Simulation summary

We ran r2SCAN on Mn₂Fe₃Ni₂ [I4mm] (remark: doubtful: it includes the strain energy of another functional's geometry) and found that its formation energy per atom is 0.2 eV/atom.
We ran rev-vdW-DF2 on HfZr₂Se₆ [P3̄1c] and found that its formation energy per atom is -1.4 eV/atom.
When BaScSiF [P4/nmm] is calculated with r2SCAN, the formation energy per atom is -1.9 eV/atom.
When CaHfPb2O6 [F-43m] is calculated with HSE06 (remark: doubtful: two programs disagree under PBEsol), the formation energy per atom is -2.1 eV/atom.
When KLi₂LaCl₆ [R3] is calculated with HSE06, the formation energy per atom is -2.2 eV/atom.
When AsSb2Te4 [R-3m] is calculated with BEEF-vdW, the formation energy per atom is 0.0 eV/atom.
We ran RPA@r2SCAN on LiRhS₂ [R3̄m] (remark: doubtful: it includes the strain energy of another functional's geometry) and found that its formation energy per atom is -0.9 eV/atom.
We ran r2SCAN+D3(BJ) on C₂₆H₂₆Br₂N₂O₃ [P1̄] (remark: doubtful: it includes the strain energy of another functional's geometry) and found that its formation energy per atom is -0.1 eV/atom.
When LiRhNiGa [F-43m] is calculated with RPA@r2SCAN (remark: doubtful: it includes the strain energy of another functional's geometry), the formation energy per atom is -0.5 eV/atom.
We ran PBEsol on MgAu₄As₂ [P4₂/mnm] and found that its formation energy per atom is 0.0 eV/atom.
We ran HSE06 on Co₃CuAl₄ [P3m1] (remark: doubtful: it includes the strain energy of another functional's geometry) and found that its formation energy per atom is -0.1 eV/atom.
When ordered Be₂Hf₀.₂₅Zr₀.₇₅ [Fmmm] is calculated with PBEsol, the formation energy per atom is -0.2 eV/atom.